Calculated properties

Compound; Space group; Method; Opposite-spin valence band edge below the VBM [eV]; Energy of the other spin channel's band edge above the conduction band minimum [eV]
AgCrI₆Tl₂; R3, no. 146; r²SCAN+U+rVV10; 0.07; 1.14
MnNa₄O₆Sb; P1, no. 1; r²SCAN+U; 1.48; 0.92
Gd₅La₃O₁₂; I2₁2₁2₁, no. 24; r2SCAN; 0.06; 0.04
F₆PaSr; Fm3̄m, no. 225; r2SCAN; 5.66; 0.03
Cl₈KPuSn₂; P1̄, no. 2; r²SCAN+U; 0.42; 1.40
Bi₂₅FeO₃₉; P1, no. 1; r²SCAN+U; 0.04; 0.05
Li4Fe2Ti3V3O16; P1; r²SCAN+U; 1.64; 0.69
(NH4)2CdNi(SCN)6; P21/c; r²SCAN+rVV10; 0.13; 0.37
BiCl₆CuK; C2, no. 5; r²SCAN+U+rVV10; 0.05; 2.95
Sr2ZrVO6; P21/c; r²SCAN+U; 1.40; 0.62
CoNb2O6; Pbcn; r²SCAN+U; 0.27; 0.23
Br₇IZr₃; P3m1, no. 156; r²SCAN+rVV10; 0.10; 0.39
BrCl₆K₂U; P1, no. 1; r²SCAN+U; 0.02; 0.51
C₁₄H₁₂CoF₂O₆; P2₁/c, no. 14; r²SCAN+rVV10; 0.66; 0.71
At₆Cs₂GdK; Fm3̄m, no. 225; r²SCAN+rVV10; 0.01; 0.70
CsTl2PuCl6; P21/c; r²SCAN+U; 1.13; 1.42
Sr2UVS6; P-1; r2SCAN; 0.61; 0.92
CeKO₁₂P₄; P2₁/c, no. 14; r²SCAN+U; 2.80; 0.89
Mn(SO4)(OH)·2H2O; P21/c; r²SCAN+U+rVV10; 0.87; 2.31
CoNb3(PO4)6; P1; r²SCAN+U; 0.02; 1.49
Ba3Ce2(CO3)5F2; C2/m; r²SCAN+U; 1.75; 0.87
Cr₃GaSe₅; C2/m, no. 12; r2SCAN; 0.49; 0.74
Np₃P₄; I4̄3d, no. 220; r2SCAN; 0.03; 0.35
Bi₁₂FeO₂₀; I222, no. 23; r²SCAN+U; 0.08; 1.69